Within HSE06-D3(BJ)//r²SCAN+rVV10, the reaction O-SiPh(OMe)2* + H2O → O-Si(OH)(OMe)2* + C6H6 (co-reactant's ligand exchange; following O-H* + SiPh(OMe)3 → O-SiPh(OMe)2* + MeOH; the grafted Si is bonded to one O of the surface) on α-cristobalite SiO2(101) with 4.9 single silanols per nm² (1.63 nm² cell) (remark: r2SCAN+rVV10 missed its lab check on barriers) is found to have an activation energy from the adsorbed state of 2.30 eV, a relative energy of the transition state (zero = separated reactants) of 1.56 eV and a backward barrier from the adsorbed products of 2.68 eV.

The reaction Cl* + H* → HCl(g) (recombinative desorption; both atoms leave one Si atom) with both atoms from the first of two neighbouring top atoms that aren't dimerised (SiH-Cl and GeH-H) on otherwise H-covered Si(001)-2×1 (2.36 nm² cell) was studied in RPBE//r²SCAN+rVV10 (remark: r2SCAN+rVV10 missed its lab check on barriers), where its activation barrier equals 2.32 eV and its backward barrier from the adsorbed products equals 0.73 eV.

Within RPBE//r²SCAN+rVV10, the reaction N-H* + Si2H6 → N-SiH3* + SiH4 (first ligand exchange) on NH2/NH-terminated β-Si3N4(0001) (6.0 NH2 nm⁻², 6.0 NH nm⁻²) (1.50 nm² supercell) (remark: r2SCAN+rVV10 missed its lab check on barriers) is found to have an activation energy from the adsorbed state of 1.29 eV, a relative energy of the transition state (zero = separated reactants) of 1.74 eV, a backward barrier from the adsorbed products of 1.78 eV and an Ea,overall incl. desorption (largest energy increase from any state to a later one) of 1.74 eV.